DFT results

Formula & Space group & Method & Result \\
\hline
Ti-Nb-Ir compound Ti5NbIr2 & No. 115 & r2SCAN meta-GGA & states at the Fermi level per eV per atom of its element (Ti 3d) 0.96; states at the Fermi level per eV per atom of its element (Nb 4d) 0.79; states at the Fermi level per eV per atom of its element (Ir 5d) 0.32 \\
Au-Zn-Sn compound Au6ZnSn2 & No. 65 & r2SCAN meta-GGA & states at the Fermi level per eV per atom of its element (Au 5d) 0.093; states at the Fermi level per eV per atom of its element (Zn 3d) 0.007; states at the Fermi level per eV per atom of its element (Sn 5s) 0.13; states at the Fermi level per eV per atom of its element (Sn 5p) 0.50 \\
cerium nickel boride (CeNi4B) & No. 191 & r2SCAN meta-GGA & states at the Fermi level per eV per atom of its element (Ce 5d) 0.44; states at the Fermi level per eV per atom of its element (Ce 4f) 1.61; states at the Fermi level per eV per atom of its element (Ni 3d) 0.46; states at the Fermi level per eV per atom of its element (B 2p) 0.32 \\
barium copper silver arsenide (BaCuAgAs2) & No. 119 & r2SCAN meta-GGA & states at the Fermi level per eV per atom of its element (Ba 5d) 0.25; states at the Fermi level per eV per atom of its element (Cu 3d) 0.094; states at the Fermi level per eV per atom of its element (Ag 4d) 0.062; states at the Fermi level per eV per atom of its element (As 4s) 0.051; states at the Fermi level per eV per atom of its element (As 4p) 0.47 \\
Tl2UTe3O12 & R-3m & r2SCAN meta-GGA & states at the Fermi level per eV per atom of its element (O 2p) 0.048 \\
plutonium rhenium boride (PuReB2) & No. 62 & r2SCAN meta-GGA & states at the Fermi level per eV per atom of its element (Pu 6d) 0.30; states at the Fermi level per eV per atom of its element (Pu 5f) 1.78; states at the Fermi level per eV per atom of its element (Re 5d) 0.60; states at the Fermi level per eV per atom of its element (B 2p) 0.12 \\
Sr2NiAg & Amm2 & r2SCAN meta-GGA & states at the Fermi level per eV per atom of its element (Sr 4d) 0.41; states at the Fermi level per eV per atom of its element (Ni 3d) 0.47; states at the Fermi level per eV per atom of its element (Ag 4d) 0.031 \\
scandium bismuth sulfide (Sc2BiS) & No. 160 & r2SCAN meta-GGA & states at the Fermi level per eV per atom of its element (Sc 3d) 1.09; states at the Fermi level per eV per atom of its element (Bi 6s) 0.009; states at the Fermi level per eV per atom of its element (Bi 6p) 0.52; states at the Fermi level per eV per atom of its element (S 3p) 0.046 \\
Ba-Ag-Zn compound Ba3Ag2Zn4 & No. 12 & r2SCAN meta-GGA & states at the Fermi level per eV per atom of its element (Ba 5d) 0.90; states at the Fermi level per eV per atom of its element (Ag 4d) 0.025; states at the Fermi level per eV per atom of its element (Zn 3d) 0.004 \\
YPt6Ga & P4/mmm & r2SCAN meta-GGA & states at the Fermi level per eV per atom of its element (Y 4d) 0.14; states at the Fermi level per eV per atom of its element (Pt 5d) 0.80; states at the Fermi level per eV per atom of its element (Ga 4s) 0.020; states at the Fermi level per eV per atom of its element (Ga 4p) 0.13 \\
Cu2ZnSnTe3Se & No. 8 & r2SCAN+rVV10 & states at the Fermi level per eV per atom of its element (Se 4p) 0.021 \\
CaYSc2S4 & P2/m & r2SCAN meta-GGA & states at the Fermi level per eV per atom of its element (Ca 3d) 0.26; states at the Fermi level per eV per atom of its element (Y 4d) 0.67; states at the Fermi level per eV per atom of its element (Sc 3d) 1.14; states at the Fermi level per eV per atom of its element (S 3p) 0.062 \\
Ca-Pt-Zn compound Ca3Pt4Zn7 & No. 12 & r2SCAN meta-GGA & states at the Fermi level per eV per atom of its element (Ca 3d) 0.36; states at the Fermi level per eV per atom of its element (Pt 5d) 0.18; states at the Fermi level per eV per atom of its element (Zn 3d) 0.008 \\
La-Cu-Au compound La3CuAu & No. 63 & r2SCAN meta-GGA & states at the Fermi level per eV per atom of its element (La 5d) 0.99; states at the Fermi level per eV per atom of its element (La 4f) 0.11; states at the Fermi level per eV per atom of its element (Cu 3d) 0.10; states at the Fermi level per eV per atom of its element (Au 5d) 0.10 \\
yttrium ruthenium iridium germanide (Y2RuIr3Ge4) & No. 115 & r2SCAN meta-GGA & states at the Fermi level per eV per atom of its element (Y 4d) 0.60; states at the Fermi level per eV per atom of its element (Ru 4d) 0.48; states at the Fermi level per eV per atom of its element (Ir 5d) 0.36; states at the Fermi level per eV per atom of its element (Ge 4s) 0.040; states at the Fermi level per eV per atom of its element (Ge 4p) 0.28 \\
Mg-Ag-Ga-Al compound Mg2AgGaAl & No. 11 & r2SCAN meta-GGA & states at the Fermi level per eV per atom of its element (Ag 4d) 0.028; states at the Fermi level per eV per atom of its element (Ga 4s) 0.057; states at the Fermi level per eV per atom of its element (Ga 4p) 0.34; states at the Fermi level per eV per atom of its element (Al 3p) 0.26 \\
ZrRhSi3 & Cmmm & r2SCAN meta-GGA & states at the Fermi level per eV per atom of its element (Zr 4d) 0.65; states at the Fermi level per eV per atom of its element (Rh 4d) 0.24; states at the Fermi level per eV per atom of its element (Si 3p) 0.14 \\
Zr4CuC2N & No. 166 & r2SCAN meta-GGA & states at the Fermi level per eV per atom of its element (Zr 4d) 0.72; states at the Fermi level per eV per atom of its element (Cu 3d) 0.21; states at the Fermi level per eV per atom of its element (C 2p) 0.13; states at the Fermi level per eV per atom of its element (N 2p) 0.22 \\
potassium calcium fluoride (K3CaF6) & No. 14 & r2SCAN meta-GGA & states at the Fermi level per eV per atom of its element (Ca 3d) 0.029; states at the Fermi level per eV per atom of its element (F 2p) 1.70 \\
yttrium gallium selenide (Y5GaSe4) & No. 87 & r2SCAN meta-GGA & states at the Fermi level per eV per atom of its element (Y 4d) 0.49; states at the Fermi level per eV per atom of its element (Ga 4s) 0.003; states at the Fermi level per eV per atom of its element (Ga 4p) 0.21; states at the Fermi level per eV per atom of its element (Se 4p) 0.057 \\
Rh-Ir compound RhIr2 & No. 164 & r2SCAN meta-GGA & states at the Fermi level per eV per atom of its element (Rh 4d) 1.02; states at the Fermi level per eV per atom of its element (Ir 5d) 0.80 \\
lithium plutonium hafnium selenide (Li3Pu2HfSe6) & No. 12 & r2SCAN meta-GGA & states at the Fermi level per eV per atom of its element (Pu 6d) 0.25; states at the Fermi level per eV per atom of its element (Pu 5f) 2.52; states at the Fermi level per eV per atom of its element (Hf 5d) 0.66; states at the Fermi level per eV per atom of its element (Se 4p) 0.041 \\
Mg-Ti-Sn compound Mg2TiSn & No. 123 & r2SCAN meta-GGA & states at the Fermi level per eV per atom of its element (Ti 3d) 0.67; states at the Fermi level per eV per atom of its element (Sn 5s) 0.007; states at the Fermi level per eV per atom of its element (Sn 5p) 0.25 \\
Ti2Pd2Cu2InGa & No. 115 & r2SCAN meta-GGA & states at the Fermi level per eV per atom of its element (Ti 3d) 1.17; states at the Fermi level per eV per atom of its element (Pd 4d) 0.17; states at the Fermi level per eV per atom of its element (Cu 3d) 0.16; states at the Fermi level per eV per atom of its element (In 5s) 0.014; states at the Fermi level per eV per atom of its element (In 5p) 0.19; states at the Fermi level per eV per atom of its element (Ga 4s) 0.016 \\